Simulation summary

## polar o-HfO₂ co-doped with cation-site Sc (12.5%) and anion-site F (6.25%), stress-free, one Hf₂₈Sc₄O₆₀F₄ SQS, most favourable unconstrained ferroelectric reversal path identified in a cell of 32 f.u.
HSE06 on r²SCAN+rVV10 geometries results
remark: not checked against measurements
switching barrier: 57.2 meV per formula unit

## dissociation of adsorbed HCN into CN* and H* on Si-terminated CoSi₂(111)
harmonic transition-state theory on RPBE//rev-vdW-DF2 results
log10 of the forward rate constant in s⁻¹ (200 °C): 1.6
log10 of the forward rate constant in s⁻¹ (300 °C): 3.7
log10 of the forward rate constant in s⁻¹ (400 °C): 5.1
log10 of the backward rate constant in s⁻¹ (300 °C, per site at unit coverages): 4.6
log10 of the reaction probability per collision from the gas (300 °C): -7.7

## amorphous SiO₂ with 4.1 OH per 100 Å² of surface, reaction [C4H7O2]* + MoO2Cl2 → Cl* + [C4H7O2]MoO2Cl at a full inhibitor layer of butanoic acid (bound by nPrCOOH + OH* → C4H7O2* + H2O; 3.4 per nm²), cell footprint 1.45 nm², gas pressure set to 10 Pa
transition-state theory on rev-vdW-DF2//r²SCAN+rVV10 results
remark: not checked against measurements; one patch of a glass that a learned potential made; the slab has a lower form; with estimated vibrations
log10 of the net rate per site in s⁻¹, ignoring competing reactions (250 °C): -12.7
log10 of the net rate per site in s⁻¹, ignoring competing reactions (400 °C): -10.1
log10 of the net rate per site in s⁻¹, ignoring competing reactions (550 °C): -8.4

## amorphous In-Ga-Zn-O (In:Ga:Zn = 4:1:1), O atom (bonded to 2 In and 1 Ga; to 3 In and 1 Ga without the defect; 3.09 Å from the defect) at an O vacancy (charge +2; the missing O was bonded to 3 In and 1 Zn; nearest metals In at 2.4 Å, In at 2.6 Å, Zn at 2.6 Å, In at 2.7 Å and In at 3.3 Å)
HSE06 on r²SCAN geometries results
remark: such values missed their lab check; a learned potential made the glass; the sign means little, as η is near 1
quadrupole coupling C_Q of ¹⁷O: -2.93 MHz